First-principles data

We ran MACE-MPA-0 (machine-learned potential) on a neutral In interstitial in Ir₃In₇ (Im3̄m) (supercell of 40 atoms, under iridium-rich conditions) and found that its formation energy is 2.45 eV.

When the neutral Ru vacancy in RuIr₆Ga (P4/mmm) (pure-element reservoirs, 32-atom supercell) is calculated with r²SCAN, the formation energy is 2.72 eV.